amorphous SiO2 with 4.1 OH per nm², band of the C-C stretch of CH3 bonded to C (mixed with the wag of CH2 bonded to C and Si; one mode per cell) at the reacting site after the step O-H* + Si(nPr)(OMe)3 → O-Si(nPr)(OMe)2* + MeOH, 1.5 nm² cell / rev-vdW-DF2 (remark: such values missed their lab check in r2SCAN+rVV10; one small patch, and a learned potential made the glass; the product may have lower forms) / harmonic frequency ω: 1023 cm^-1
amorphous Si3N4 with surface densities of 4.3 NH2 and 4.3 NH per nm², reaction [C2H2N3]* + HfCp(NMe2)3 → NMe2* + [C2H2N3]Hf(C5H5)(NMe2)2 (HfCp(NMe2)3 = (cyclopentadienyl)tris(dimethylamido)hafnium) at a full inhibitor layer of 1,2,4-triazole (bound by triazole + NH2* → C2H2N3* + NH3; 3.4 per nm²), less one molecule per cell,, 10 Pa gas pressure, 1.16 nm² cell / transition-state theory on optB88-vdW//r2SCAN+rVV10 (remark: not checked against measurements; a lower path may exist; its edge-sharing tetrahedra may be unusually reactive; one patch of a glass that a learned potential made; the slab has a lower form; with estimated vibrations) / common logarithm of the forward reaction rate coefficient (per second, from the adsorbed state) at 250 °C: -13.1